Simulation summary

zinc metastannate in No. 12 | MACE-MPA-0+D3(BJ) (machine-learned potential) | B0 128 GPa